First-principles data

Q: What does r²SCAN give for single-layer SnSe with the SnS-type structure (strained by +2% along zigzag and clamped along armchair, atoms relaxed from a polar structure) (remark: not checked against measurements)?
A: The 2D stress σ along the armchair direction (σ > 0 for tension) is 0.33 N/m and the σ_zigzag (2D, tension positive) is 0.72 N/m.

Task: estimate the r2SCAN+rVV10 result for single-layer SnTe with the SnS-type structure (armchair strain: +4%, zigzag axis: fixed, ions relaxed, initial structure: polar) (remark: not checked against measurements).
Answer: 2D stress σ along the armchair direction (σ > 0 for tension) 0.67 N/m and σ_zigzag (2D, tension positive) 0.62 N/m

Q: What does DFT-LDA give for single-layer GeS with the SnS-type structure (under +1% biaxial strain, relaxed from a polar initial structure) (remark: not checked against measurements)?
A: The 2D stress σ along the armchair direction (σ > 0 for tension) is 0.56 N/m and the σ_zigzag (2D, tension positive) is 0.85 N/m.

Task: estimate the DFT-LDA result for monolayer SnS in the SnS-type structure (strained by +4% along zigzag and clamped along armchair, atoms relaxed from a polar structure) (remark: not checked against measurements; the polar form is unstable; another form is lower than the polar one).
Answer: 2D stress σ along the armchair direction (σ > 0 for tension) 0.73 N/m and σ_zigzag (2D, tension positive) 1.72 N/m

Q: What does DFT-LDA give for single-layer GeSe with the SnS-type structure (armchair strain: +4%, zigzag axis: fixed, ions relaxed, initial structure: polar) (remark: not checked against measurements)?
A: The 2D stress σ along the armchair direction (σ > 0 for tension) is 1.15 N/m and the σ_zigzag (2D, tension positive) is 0.92 N/m.